Hg3BeSe4 in I-42m by HSE06+D3 → V/N 24.5 A^3/atom
Ni5Pt6Sn in Immm by DFT (r2SCAN) → V/N 13.8 A^3/atom
Ba2InGaO5 in Imma by DFT (r2SCAN) → V/N 15.7 A^3/atom
InAsS in P2_1/m by r2SCAN+rVV10 → V/N 21.7 A^3/atom
LaVGe3 in P63/mmc by r2SCAN+rVV10 → V/N 19.5 A^3/atom
Nd3AlSe6 in Cmc2_1 by r2SCAN+rVV10 → V/N 27.8 A^3/atom
CrFe11Si4 in R-3m by DFT (r2SCAN) → V/N 11.1 A^3/atom
Pd8C in Fm-3m by DFT (r2SCAN) → V/N 14.2 A^3/atom